First-principles data

[HSEsol] NaLiH4N2 (space group Fdd2), (010) surface, 8.4 Å film: ionization potential = 5.00 eV
[PBEsol+D3] CdHgTe2 (space group Pmn21), (100) surface, 4.6 Å film: ionization potential = 5.40 eV
[PBE0@PBE] (010)-oriented monoclinic In₃Al₂GaP₃As₃ surface (space group Cm), slab thickness = 6.1 Å: ionization potential = 5.93 eV
[LDA] monoclinic HfSn₂SSe₅ (space group Cm), sheet, thickness 1 layer: ionization potential = 6.04 eV
[PBEsol] (001)-oriented β-PtI₂ surface, slab thickness = 13.4 Å: ionization potential = 5.78 eV
[PBE] SnPt2Se6 (space group C2/m), sheet, 1 layer: ionization potential = 5.39 eV
[LDA] (100)-oriented orthorhombic AgCuS surface (space group Cmcm), slab thickness = 3.9 Å: ionization potential = 5.63 eV
[PBEsol] argutite (GeO₂), (001) slab, slab thickness = 4.3 Å: ionization potential = 6.88 eV